Computed values

## CoAl (Pm-3m), free-standing 1.8 nm thick (110) film, 9 atomic layers, 300 K, current along [1-10]
r2SCAN on rescaled PBEsol geometries results
remark: not checked against measurements
ballistic conductance per unit width: 7.67 G₀/nm
ballistic electrical conductance divided by cross-section area: 0.331 ×10¹⁵ S/m²
ballistic conductance per area normalized to the bulk value: 0.873
(σ/τ)/(σ/τ)_bulk at equal constant τ: 0.693

## CaF$_{2}$(111) slab, ligand transfer F* + Si(CH3)4 → CH3* + SiF(CH3)3, which hands CH3 to a top Ca atom (originally bonded to 7 F), 1.52 nm^2 surface supercell
ωB97M-V//r2SCAN+rVV10 results
remark: r2SCAN+rVV10 missed its lab check on barriers; a lower path may exist
intrinsic barrier from the adsorbed state: 2.56 eV
E$_{TS}$ relative to the separated reactants: 2.23 eV
barrier for the reverse step, starting from the adsorbed products: 1.22 eV
highest overall barrier between any state and a later state, with the desorption step counted: 2.56 eV

## single-atom Cu on a free-standing graphene monolayer with a 4-atom vacancy (central C + 3 first neighbours), at the site where it adsorbs
r2SCAN+rVV10 results
remark: the spin state depends on the k-mesh
Cu magnetic moment (Hirshfeld): 0.00 Bohr magnetons
net spin moment: 0 Bohr magnetons

## third transition state in the aqueous cleavage of the Si-O bond of SiF3-OSi(OSiH3)3 (a cluster model of SiO2) by F⁻, 3 further explicit waters, etchant at 1 mol/L, associative path; at this point: 3 H transfers
B3LYP-D4/C-PCM results
Si-O bond distance (bond to the leaving group): 1.821 angstrom
magnitude of the imaginary vibrational frequency: 343 1/cm

## H at the grain boundary of a Σ5 (001) twist bicrystal of fcc Rh, interstitial site, solute coverage 1.38 atoms/nm²
PBEsol + Landauer transport results
remark: the same calculation in r2SCAN missed its lab check on pure metals' clean boundaries; may not be converged
increase in resistance-area product over the clean boundary: 0.009 fΩ m²
area-normalized resistance: 0.430 fΩ m²
mean electron reflection probability: 50.4 %
specific Landauer conductance (per unit area): 1.172 ×10¹⁵ S/m²

## Mg-doped orthorhombic Pbcn Hf$_{0.5}$Zr$_{0.5}$O$_{2}$ with 3.12% of cation sites doped and charge-compensating O vacancies on 1.56% of O sites, fully relaxed, single Zr$_{16}$Hf$_{15}$MgO$_{63}$ SQS
r2SCAN+rVV10 results
cell volume per cation: 36.35 Å³

## transition state for the gas-phase ligand-exchange reaction Al(CH$_{3}$)$_{2}$Cl + SiH$_{2}$Cl$_{2}$ → AlH(CH$_{3}$)Cl + SiHCl$_{2}$CH$_{3}$, reaction path with spin multiplicity 1
ωB97X-D3(BJ) results
magnitude of the imaginary vibrational frequency: 164 1/cm
Al···Si separation in the additional bonding contact between the reactants: 2.58 angstrom
Mayer bond index of the additional Al–Si bond joining the two reactants: 0.30
Σq_Hirshfeld (atoms of reactant 1): 0.06 e

## amorphous In-Ga-Zn-O (In:Ga:Zn = 1:3:2), Ga atom (neighbours O at 1.80, 1.82, 1.86 and 2.00 Å; nearest metal Ga at 3.02 Å; 2.46 Å from the defect) at interstitial H (charge +1; as a hydroxyl; nearest metals Ga at 2.5 Å, Ga at 2.6 Å, In at 2.9 Å, In at 3.3 Å and Zn at 3.5 Å)
r2SCAN ΔSCF results
remark: not checked against measurements; a learned potential made the glass; without the cell's charged background, about 0.2 eV higher per unit of positive charge
XPS chemical shift ΔE$_{b}$ of the Ga 2p level relative to its mean in the defect-free film: 0.59 eV